1. In2AsS (P4/mmm): DFT (PBEsol) resistivity at 300 K 14.6 μΩ cm